First-principles data

formula & symmetry & case & method & remark & result \\
\hline
oxygen-vacancy–hydrogen complex near the interface of an amorphous Al2O3 film on amorphous InGaZnO4 & - & 1.4 Å into the amorphous Al2O3 from interface 2 & HSE06 & one site in one model & total spin magnetisation in charge state +1 0.00 Bohr magnetons; shortest bond length of the H atom, to Al, charge state +1 1.668 Å; intrinsic atomic orbital charge, H atom, q = +1 -0.27 e \\
bixbyite In2O3 & Ia-3 & Au on In's site, S6-symmetric In site, charge +2, no free-carrier scattering, 1e20 defects/cm³ & r²SCAN + T-matrix and Boltzmann transport & this method missed its lab check on dopants that give free carriers & lattice thermal conductivity at 300 K with defect scattering from the mass difference only 12.4 W m⁻¹ K⁻¹ \\
2H-WSe2 & #194 & vanadium substitutional on W & DD-RSH-CAM & - & nearest-neighbour distance dNN of V (neighbour: Se), charge 0 2.47 Å; displacement of V from the lattice site in charge state 0 0.01 Å; nearest-neighbour distance dNN of V (neighbour: Se), charge -1 2.47 Å; displacement of V from the lattice site in charge state -1 0.00 Å \\
amorphous InGaZnO4 with 6.9 OH per nm² & - & tetrakis(dimethylamido)hafnium adsorbed on a full inhibitor layer of butanethiol (bound by BuSH + OH* → C4H9S* + H2O; 5.2 per nm²), 1.16 nm² cell, gas at 10 Pa & transition-state theory on rev-vdW-DF2//r²SCAN+rVV10 & not checked against measurements; one patch of a glass that a learned potential made; the slab has a lower form; with estimated vibrations & log10 θ_mol,eq (fractional, non-reactive) at 250 °C -9.7 \\
clean Ru(0001) & - & reaction HfCp(NMe2)3 → C11H22HfN3* + H* (by C-H scission; HfCp(NMe2)3 = (cyclopentadienyl)tris(dimethylamido)hafnium) at a full inhibitor layer of 3-hexyne (bound by hexyne → C6H9* + ½ H2; 3.2 per nm²), 1.57 nm² cell, gas at 10 Pa & transition-state theory on r²SCAN+rVV10 & not checked against measurements; with estimated vibrations & kB T² d ln k/dT for the reaction from the adsorbed state at 250 °C 1.64 eV; log10 of the pre-exponential factor for the reaction from the adsorbed state in s⁻¹ at 250 °C 8.4; log10 of the rate constant from the adsorbed state in s⁻¹ at 250 °C -7.5; decadic logarithm of the reaction probability per incident molecule at 250 °C -19.4 \\
the gas-phase dissociative electron attachment e⁻ + AlCl3(NHMe2) → AlCl2(NHMe2) + Cl⁻ & - & - & ωB97M-V//ωB97X-D3(BJ) & not checked against measurements & 0 K thermochemical limit for the reaction 1.93 eV \\
H2O on unpassivated In0.5Ga0.5As(110) & - & coverage 0.69 per nm², intact & RPA+rSE@PBEsol//r²SCAN+rVV10 & this method missed its lab check; the alloy is an ordered stand-in & adsorption energy, negative when adsorption is favourable -0.85 eV \\
bare monoclinic HfO2(-111) & - & one impact of a neutral 35 eV Ar atom, incident along the normal, aimed at a point 0.1 Å from the middle of the widest gap between the top atoms, on a line that passes 0.30 Å from O 2.0 Å below the top and 1.78 Å from Hf 1.5 Å below the top, slab at 0 K, depths below the host's highest atom, negative above it & r²SCAN molecular dynamics & one trajectory, not a mean & projectile depth d(t = 28.9 fs) 0.78 Å; projectile depth d(t = 39.9 fs) 1.27 Å; projectile depth d(t = 83.1 fs) 0.35 Å; projectile depth d(t = 115.8 fs) -0.93 Å; projectile depth d(t = 130.3 fs) -1.56 Å; projectile depth d(t = 158.8 fs) -2.83 Å \\
MeNH2 adsorbed on bare α-Al2O3(0001) & - & coverage 0.73 per nm², intact & r²SCAN+rVV10 & - & E_def(surface) 0.30 eV; energy cost of distorting the adsorbate from its free geometry to its adsorbed geometry 0.03 eV; E_int between the deformed adsorbate and surface -2.38 eV; nonlocal vdW term of the adsorption energy -0.19 eV \\
alpha-quartz SiO2 & - & C substitutional on O, net spin 1 μB at charge +1 and 2 μB at charge 0, in a metastable form at charge 0 & HSE06 & one charge is never the lowest (negative U); one vibration describes it poorly; from an extrapolated curve; such values missed their lab check & Huang–Rhys factor for lattice relaxation after the charge-state change +1 → 0, evaluated in charge state 0 160 \\
an adlayer of CN on Al-terminated θ-CuAl2(001) & - & 1.46 nm² cell & r²SCAN+rVV10//rev-vdW-DF2 & not checked against measurements; the surface itself rearranges; at best metastable in rev-vdW-DF2; may be far too high, as forms that rebuild the surface were set aside & mean formation energy per adsorbate at 10.9 per nm², referenced to CH4(g), NH3(g) and H2(g) 2.86 eV; mean formation energy per adsorbate at 12.3 per nm², referenced to CH4(g), NH3(g) and H2(g) 2.96 eV \\
reaction Rh(cod)(Cp)* → Rh(cod)* + (Cp)* on Rh(111) precovered with 10.2 H per nm² & - & 1.57 nm² cell, cod: 1,5-cyclooctadiene & rev-vdW-DF2 & this method missed its lab check on clean surfaces' barriers; the saddle is mainly another motion than the bond's breaking & Ea from the adsorbed reactant 0.74 eV \\
O3 adsorbed on Ir(111), with a quarter layer of O in fcc hollows (2×2) & - & coverage 0.98 per nm², reacted: split into O2 (on Ir) and O (on Ir), 1 O-O bond opened & rev-vdW-DF2 & not checked against measurements; other products may be lower & reactive adsorption energy relative to the gas-phase molecule (negative = exothermic) -4.08 eV \\
amorphous indium gallium zinc oxide with an atomic ratio of In:Ga:Zn = 1:3:2 & - & Ga atom (neighbours O at 1.82, 1.83 and 1.83 Å; H at 1.69 Å; nearest metal Zn at 2.98 Å; 1.69 Å from the defect) at an O vacancy holding two H (charge +2; as one H on metal and a hydroxyl; the missing O was bonded to 2 In, 1 Ga and 1 Zn; nearest metals Ga at 1.7 Å, In at 2.2 Å, Zn at 2.6 Å, In at 2.7 Å and Ga at 3.7 Å) & LAK on r²SCAN geometries & such values missed their lab check; a learned potential made the glass & ⁷¹Ga quadrupole coupling constant (C_Q) 16.2 MHz; electric-field-gradient (EFG) asymmetry η 0.34 \\
gas-phase ion-pair formation e⁻ + AlCl2(OSiMe3) → AlCl(OSiMe3)⁺ (rearranged) + Cl⁻ + e⁻ & - & - & r²SCAN-D4//ωB97X-D3(BJ) & not checked against measurements & 0 K thermochemical limit for the reaction 8.14 eV \\
pair of neutral C and Cr atoms in vacuum & - & lowest electronic state found, head-on collision, by centre-of-mass energy & scalar-relativistic r²SCAN & not checked against measurements & r_min at 1 eV 1.237 Å; r_min at 3 eV 1.179 Å; r_min at 10 eV 1.056 Å; r_min at 30 eV 0.896 Å; r_min at 100 eV 0.702 Å; r_min at 300 eV 0.522 Å \\
wet-chemical oxidation of the Ge-H bond in Ge(GeH3)2F-H (cluster model for Ge) with aqueous PAA (peracetic acid) & - & 3 further explicit waters, etchant at 1 mol/L, multistep oxidation & ωB97M-V/SMD//B3LYP-D4 & this method missed its lab check; B3LYP-D4 and ωB97M-V disagree, so the saddle may be misplaced; probably too high, as this functional overestimates saddles with a long O-O bond; ωB97M-V's barriers for Ge and SiGe are far above those from measured etch rates & Gibbs free energy barrier at 25 °C (largest rise from the reactants or any preceding minimum) 124.8 kJ/mol; common logarithm of the transition-state theory (TST) rate per bond per second in 1 molar etchant at 25 °C -9.1; log10 k_Eyring (second order, per bond, k in L mol⁻¹ s⁻¹, dilute limit, 25 °C) -9.1 \\
Si(111), with one Br on each top Si atom & - & etch step (*Si)3SiBr + HF(g) → (*Si)3SiF + HBr(g) (HF replacing Br), 1.15 nm² cell & r²SCAN+rVV10 & its k-points omit Γ, so the gap may be too wide & E_LUMO − E_vac of the slab (after the step, any gaseous product desorbed) -4.49 eV \\
SnO2 (tetragonal, P42/mnm) with 4.17% As occupancy of the Sn site (1.1×10²¹ cm⁻³) & - & periodic array of neutral dopants, at the undoped r2SCAN lattice, no spin-orbit coupling & LAK on r²SCAN geometries & the same calculation in HSE06 missed its lab check & calculated energy gap change due to doping, between the band edges of host character -0.356 eV \\
the gas-phase dissociative electron attachment e⁻ + W(NO) → W⁻ + NO & - & - & PBE0-D3(BJ)//ωB97X-D3(BJ) & not checked against measurements; a ground state's spin is unsure & 0 K thermochemical limit for the reaction 2.31 eV \\
reaction 2 MoOCl4(g) + 3/2 Si2H6(g) → Mo(s) + MoO2Cl2(g) + 3 SiCl2(g) + 9/2 H2(g) & - & - & RPBE//rev-vdW-DF2 & this method missed its lab check, putting depositions too far uphill & reaction energy (electronic) 0.19 eV; ΔG_rxn (200 °C, each gas at 1 bar) -3.29 eV; ΔG_rxn (300 °C, each gas at 1 bar) -3.94 eV; ΔG_rxn (400 °C, each gas at 1 bar) -4.60 eV \\
peroxide defect formed by hole self-trapping (charge state +2) in amorphous In-Ga-Zn-O (In:Ga:Zn = 2:1:1) & - & on atoms within a few Å of an O site at the top of the valence band, originally bonded to Ga at 1.84 Å, Zn at 1.87 Å, Zn at 1.89 Å & r²SCAN & a learned potential made the glass; not checked against measurements, and a related check on crystals missed; a single hole may be bound too weakly; one site in one model; the holes would rather be in the valence band & effective correlation energy U 0.09 eV \\
polar orthorhombic (Pca21) HfO2 with Te on 12.5% of the cation sites & - & stress-free, one quasi-random Hf28Te4O64 cell, uniform polarization reversal with oxygen crossing the cation planes, through Pbcm & r²SCAN & not checked against measurements & energy barrier for polarization reversal 187.2 meV per formula unit; ΔE between final and initial polarization states, E_final − E_initial, with dopants kept on their original sites -1.3 meV per formula unit; Ps along c (ΔP/2) 77.0 μC cm⁻² \\
clean W(110) & - & MoCl5 adsorbed on a full inhibitor layer of trichloro(propyl)silane (bound by Si(nPr)Cl3 → SiC3H7* + 3 Cl*; 1.3 per nm²), less one molecule per cell,, 1.48 nm² cell & optB88-vdW//r²SCAN+rVV10 & not checked against measurements; the inhibitors move aside, over an unknown barrier & molecular ΔE_ads (negative for binding) -6.07 eV \\
pristine NiAl (110) facet & - & surface Ni atom (bonded to 6 Al and 4 Ni, and to P of the adsorbate; 0.1 Å above the adsorbate-free surface's top heavy atom) beside intact adsorbed PCl3, coverage 1.08 per nm² & r²SCAN+rVV10 & at best metastable, as a reacted form is lower & smallest bond length d(Ni–Al) 2.52 Å; d_max(Ni–Al) 2.55 Å; length of the shortest nickel–nickel bond 2.91 Å; longest Ni–Ni bond 2.94 Å; substrate–adsorbate bond distance d(Ni–P) 2.10 Å \\
NiSi thermal ALD with alternating NiCl2 and Si3H8 pulses, NiCl2 first, on NiSi(111) with mixed Ni–Si termination & - & doses: 10 Pa for 2 s then 100 Pa for 10 s, with 5 s purges & a mean-field microkinetic model on RPBE//rev-vdW-DF2 (worse than guessing on published processes) & this model missed its lab check; growth from the precursor alone may be false; some by-products' volatility is assumed; a dose's limit may be the assumed depth at some temperatures & bottom of the ALD process temperature window, scan of 50–400 °C 375 °C; upper temperature limit of the ALD window (scanned from 50 to 400 °C) 400 °C \\
intermediate in the gas-phase ligand-exchange reaction AlF3 + AlI3 → AlF2I + AlFI2 & - & singlet, with both the old and the new bonds & PW6B95-D3(BJ)//ωB97X-D3(BJ) & not checked against measurements & relative enthalpy at 298 K (vs. separated reactants) -154.7 kJ/mol \\
gas-phase dissociative ionization e⁻ + ZrF4(NCMe) → ZrF3(NCMe)⁺ + F + 2 e⁻ & - & NCMe: acetonitrile & PBE0-D3(BJ)//ωB97X-D3(BJ) & not checked against measurements & 0 K thermochemical limit for the reaction 12.10 eV \\
parallel bilayer of H-WTe2 on H-MoTe2 in AbA CaC stacking & - & sites lettered from the bottom, anions in capitals, strained to a common lattice & rev-vdW-DF2 with spin-orbit coupling & not checked against measurements & valence-band maximum (VBM) at K vs. vacuum above the slab -4.649 eV; fraction of the VBM state localized on layer 1 from the bottom 0.00 %; fraction of the VBM state localized on layer 2 from the bottom 100 %; EC − E_vac,top at 0.60 of the Γ→K path -3.902 eV; CBM weight on layer 1 from the bottom 48 %; CBM weight on layer 2 from the bottom 52 % \\
V_O defect in the interface region of a-SiO2 on a-InGaZnO4 & - & 5.4 Å into the amorphous InGaZnO4 from interface 1, at a site bonded to 2 Ga + 1 In + 1 Zn & r²SCAN & one site in one model; one charge is only metastable; the glass itself may hold the carrier; not converged with the cell's size; a lower structure may be missing; the same calculation in HSE06 missed its lab check & thermodynamic transition level ε(+2/0) relative to the valence band maximum of amorphous InGaZnO4 2.19 eV \\
gaseous Al(vinyl)⁺ & - & doublet, cation of: vinylaluminium & ωB97X-D3(BJ) & - & q_Hirshfeld(Al) 0.87 e; Hirshfeld (stockholder) charge on the ethenyl ligand 0.13 e; Hirshfeld atomic spin population of aluminum 0.70; Hirshfeld spin on the vinyl (C2H3) fragment 0.30 \\
beta-Si3N4 & - & Sc substitutional on Si, in its lowest form at each charge & HSE06 & not checked against measurements & trap level Et − Ev (0/1-) 0.59 eV; dε(0/-1)/dP, referenced to the VBM -1 meV/GPa; pressure dependence of the (0/-1) level depth below EC, d(EC − ET)/dP 15 meV/GPa \\